optB88-vdW run on LiIn2BiSeS in Imm2, no. 44 finished: volume = 30 Å³ per atom